DFT results

crystal, system, functional, remark, "minimum segregation energy over all sites, relative to the most stable bulk Al site (negative if bound) [eV]"
Ti at the Σ11 (332)[11̄0] symmetric tilt grain boundary in fcc Al, areal solute density 0.89 atoms/nm², RPBE, the same calculation in r2SCAN missed its lab check, -0.05